compound; symmetry; case; method; remark; result
low quartz (silica); -; V_Si–V_O pair, net magnetization 1 μB (q = -1), 0 μB (q = -2); hybrid DFT (HSE06); "it has rearranged away from the named sites; such energies were too low in their lab check"; "photon energy of vertical emission on electron capture at charge -1, if radiative 2.40 eV; vertical excitation energy from the defect level to the CBM, initial charge state -2 5.16 eV; vertical emission energy for recombination of a valence band hole with the defect in charge state -2 2.66 eV; optical ionization energy (vertical) for hole detrapping from charge -1 5.42 eV"
diamond cubic silicon; Fd-3m; point defect Sc_i, net magnetization 1 μB (q = +2), 2 μB (q = +1); HISS; "the spin is unsure; such values missed their lab check"; "photon energy of vertical emission on electron capture at charge +2, if radiative 0.57 eV; vertical excitation energy from the defect level to the CBM, initial charge state +1 0.70 eV; vertical emission energy for recombination of a valence band hole with the defect in charge state +1 0.71 eV; optical ionization energy (vertical) for hole detrapping from charge +2 0.85 eV"